Simulation summary

*Mo(HBr)(NH)Br$_3$ → *Mo(NH)Br$_3$ + *HBr on β-Mo$_2$N(001) (Mo/N-terminated)
functional: r2SCAN+rVV10//rev-vdW-DF2
remark: the same calculation in rev-vdW-DF2 missed its lab check
barrier height from the adsorbed reactant to the transition state: 0.81 eV

reaction Co(iPr-dad)2* → Co(iPr-dad)* + iPr-dad* on Si-terminated CoSi2(111) precovered with 6.1 H per nm², 1.49 nm² cell, iPr-dad: 1,4-diisopropyl-1,4-diazabutadiene
functional: optB88-vdW//rev-vdW-DF2
remark: the same calculation in rev-vdW-DF2 missed its lab check on clean surfaces' barriers; a structure isn't fully relaxed
barrier height from the adsorbed reactant to the transition state: 1.11 eV
change in transition-state energy from the clean surface, with both energies relative to the gas: 0.62 eV

reaction Rh(cod)(Cp)* → Rh(cyclo[CCHCHCHCH])(cod)* + H* on Rh(211) precovered with 11.2 H per nm², 1.78 nm² cell, cod: 1,5-cyclooctadiene
functional: RPBE//rev-vdW-DF2
remark: an adsorbate's ring lies on the surface, and has nearly left its metal; the reactant is unbound in this method, so this means little
barrier height from the adsorbed reactant to the transition state: 1.86 eV

bond-breaking step HCOOH* → CHOH* + oxygen adatom on ruthenium (0001) with a preadsorbed PF$_3$ density of 2.9 nm⁻², A = 1.02 nm²
functional: rev-vdW-DF2
remark: this method missed its lab check on clean surfaces' barriers
barrier height from the adsorbed reactant to the transition state: 0.77 eV
change in transition-state energy from the clean surface, with both energies relative to the gas: 0.07 eV

surface reaction W(C$_6$H$_6$)$_2$_ads → W(C$_6$H$_6$)_ads + C$_6$H$_6$_ads over W(110)
functional: RPBE//rev-vdW-DF2
remark: the path may rise further; only an estimate, as no saddle converged
barrier height from the adsorbed reactant to the transition state: 0.77 eV
energy of the activated complex relative to the reactant in the gas phase: 0.73 eV

reaction Zr(CH3O)(MeCp)(CH3)* → Zr(CH3O)(CH3)* + (MeCp)* on Al-terminated D023-ZrAl3(110)
functional: optB88-vdW//rev-vdW-DF2
remark: the same calculation in rev-vdW-DF2 missed its lab check; the barrier may be too low, as DFT didn't follow the whole path; a much lower path may exist
barrier height from the adsorbed reactant to the transition state: 1.43 eV

reaction Hf(MeCp)(NH3)* → Hf(MeCp)(NH2)* + H* on Hf/N-terminated HfN(100)
functional: RPBE//rev-vdW-DF2
remark: the barrier may be too low, as DFT didn't follow the whole path
barrier height from the adsorbed reactant to the transition state: 0.45 eV

surface step Al(Me-amd)(CH$_3$)* → Al(CH$_3$)* + Me-amd* on the Al/Ru-terminated RuAl(110) surface, Me-amd: N,N'-dimethylacetamidinate
functional: RPBE//rev-vdW-DF2
barrier height from the adsorbed reactant to the transition state: 0.70 eV

the reaction NHNH* → 2 NH* on Ir(100)
functional: RPBE//rev-vdW-DF2
barrier height from the adsorbed reactant to the transition state: 0.55 eV
energy of the activated complex relative to the reactant in the gas phase: -1.70 eV

reaction Ni(CH2CHCH2)(Cp)* → Ni(CH2CHCH)(Cp)* + H* on Ni-terminated δ-Ni2Si(100) (axes b < a < c) precovered with 1.9 CH2CHCH2 per nm², A = 1.05 nm²
functional: r2SCAN+rVV10//rev-vdW-DF2
remark: the same calculation in rev-vdW-DF2 missed its lab check on clean surfaces' barriers; the layer rearranges into a higher form than its reference, and a lower one may exist; an adsorbate's ring lies on the surface, and has nearly left its metal
barrier height from the adsorbed reactant to the transition state: 0.77 eV

reaction Ni(dmap)2* → Ni(dmap)* + dmap* on Al/Ni-terminated NiAl(110) precovered with 1.8 CH3CH(CH2)CH3 per nm², 1.64 nm² cell, dmap: 1-dimethylamino-2-propoxide
functional: rev-vdW-DF2
remark: this method missed its lab check on clean surfaces' barriers; the path may rise further; only an estimate, as no saddle converged; DFT didn't follow the whole path
barrier height from the adsorbed reactant to the transition state: 0.27 eV

the reaction CH3CH2CH2CH* → CH3CH2CH2C* + H* on Si-terminated hexagonal MoSi2(10-11)
functional: r2SCAN+rVV10//rev-vdW-DF2
remark: the same calculation in rev-vdW-DF2 missed its lab check
barrier height from the adsorbed reactant to the transition state: 0.90 eV

decomposition of SiH$_2$I* to SiHI* and H* on the Sc/Si-terminated (010) surface of ScSi indexed with c < a < b
functional: optB88-vdW//rev-vdW-DF2
remark: the same calculation in rev-vdW-DF2 missed its lab check; a bond is so stretched that an adsorbate may be little more than its pieces; the barrier may be far too high, as the path may not begin at the reactant's lowest pose; only an estimate, as no saddle converged; a reactant or product has no intact minimum
barrier height from the adsorbed reactant to the transition state: 0.31 eV

CH$_3$CH$_2$I* dissociating into CH$_2$CH$_2$I* and H* on Mo (110) precovered with 1.1 methylbenzene per square nanometre, A = 1.75 nm²
functional: RPBE//rev-vdW-DF2
remark: the path may rise further; only an estimate, as no saddle converged; further bonds break past the saddle; the top lies below the separated reactants or products
barrier height from the adsorbed reactant to the transition state: 0.36 eV

CH$_3$CHCHC(CH$_3$)O* → CH$_3$CCHC(CH$_3$)O* + H* on Al/Cu-terminated θ-CuAl$_2$(101)
functional: rev-vdW-DF2
remark: this method missed its lab check
barrier height from the adsorbed reactant to the transition state: 1.10 eV
energy of the activated complex relative to the reactant in the gas phase: -0.69 eV

the reaction SiH3Cl* → SiH3* + Cl* on Si-terminated TaSi2(10-12) precovered with 9.2 Cl per nm², 1.53 nm² cell
functional: r2SCAN+rVV10//rev-vdW-DF2
remark: the same calculation in rev-vdW-DF2 missed its lab check on clean surfaces' barriers; the surface itself rearranges; the layer rearranges into a lower form than its reference; the layer has a lower arrangement that the search missed; the barrier may be too high, as the path starts above the reactants' lowest state; counts from the reactant's rearranged layer; the top may be too high, as its layer is in a higher form than the reactant's; may include a further rebuilding of the surface; the layer is metastable
barrier height from the adsorbed reactant to the transition state: 2.98 eV

CH$_3$CH(CH$_3$)O(ads) → CH$_3$CH(CH$_2$)O(ads) + H(ads) on C54-TiSi$_2$(131) (Si/Ti termination, a < b < c)
functional: RPBE//rev-vdW-DF2
barrier height from the adsorbed reactant to the transition state: 1.69 eV

reaction Ti(CH3)Cl3* → TiCl3* + CH3* on Al-terminated γ-TiAl(110) precovered with 17.5 Al per nm², A = 1.37 nm²
functional: optB88-vdW//rev-vdW-DF2
remark: the same calculation in rev-vdW-DF2 missed its lab check on clean surfaces' barriers; the path may rise further; only an estimate, as no saddle converged
barrier height from the adsorbed reactant to the transition state: 0.09 eV
energy of the activated complex relative to the reactant in the gas phase: -0.48 eV

reaction Ti(N(CH3)2)2Cl2* → Ti(CH3NCH2)(N(CH3)2)Cl2* + H* on Al-terminated Al3Ti(110) precovered with 7.1 CH3 per nm², A = 1.4 nm²
functional: rev-vdW-DF2
remark: this method missed its lab check on clean surfaces' barriers; an adsorbed state may be short-lived; the layer has a lower arrangement that the search missed; the program warned about an electronic state; the search may have missed a lower arrangement of the layer; the layer is metastable
barrier height from the adsorbed reactant to the transition state: 1.87 eV

NH$_3$(ads) → NH$_2$(ads) + H(ads) on Al/Cu-terminated η2-CuAl(001) in the b < c < a axis setting
functional: optB88-vdW//rev-vdW-DF2
remark: the same calculation in rev-vdW-DF2 missed its lab check
barrier height from the adsorbed reactant to the transition state: 0.86 eV
energy of the activated complex relative to the reactant in the gas phase: -0.26 eV

reaction Zr(cyclo[CCHCHCHCH])(Cp)* → Zr(Cp)* + cyclo[CCHCHCHCH]* on Si-terminated ZrSi2(021) (axes c < a < b)
functional: RPBE//rev-vdW-DF2
barrier height from the adsorbed reactant to the transition state: 1.80 eV

step SiH$_3$Cl* → SiH$_3$* + Cl* on Cl-precovered CoSi(100) (Co/Si termination, 8.5 Cl nm⁻²), A = 1.17 nm²
functional: RPBE//rev-vdW-DF2
remark: the surface itself rearranges; an adsorbed state may be short-lived; the saddle has no imaginary mode on a rigid slab; the layer rearranges into a higher form than its reference, and a lower one may exist; the reactant is unbound in this method, so this means little
barrier height from the adsorbed reactant to the transition state: 4.69 eV

dissociation of adsorbed Si$_2$H$_6$ into 2 SiH$_3$* on Si-terminated NiSi$_2$(111) precovered with 1.7 PF$_3$ nm⁻², A = 1.15 nm²
functional: RPBE//rev-vdW-DF2
remark: only an estimate, as no saddle converged; the reactant is unbound in this method, so this means little
barrier height from the adsorbed reactant to the transition state: 1.02 eV

the reaction NiCp2* → Ni(cyclo[CCHCHCHCH])(Cp)* + H* on Ni/Si-terminated NiSi(111) precovered with 5.2 CH3 per nm², 1.54 nm² cell
functional: optB88-vdW//rev-vdW-DF2
remark: the same calculation in rev-vdW-DF2 missed its lab check on clean surfaces' barriers; the barrier may be too high, as the path starts above the reactants' lowest state; the layer rearranges into a higher form than its reference, and a lower one may exist
barrier height from the adsorbed reactant to the transition state: 1.39 eV
energy of the activated complex relative to the reactant in the gas phase: 0.82 eV
change in transition-state energy from the clean surface, with both energies relative to the gas: 1.74 eV

scission of surface-bound SiCl$_2$CH$_3$ into surface-bound CH$_3$ and SiCl$_2$ on the Si/Ti termination of Ti$_5$Si$_3$(0001)
functional: RPBE//rev-vdW-DF2
remark: the program warned about an electronic state
barrier height from the adsorbed reactant to the transition state: 1.73 eV

reaction W(CH3)6* → W(CH3)5* + CH3* on Si-terminated tetragonal WSi2(112) precovered with 4.8 CH3 per nm², A = 1.24 nm²
functional: optB88-vdW//rev-vdW-DF2
remark: the same calculation in rev-vdW-DF2 missed its lab check on clean surfaces' barriers; the layer rearranges into a higher form than its reference, and a lower one may exist
barrier height from the adsorbed reactant to the transition state: 1.07 eV
energy of the activated complex relative to the reactant in the gas phase: 0.57 eV
change in transition-state energy from the clean surface, with both energies relative to the gas: 1.13 eV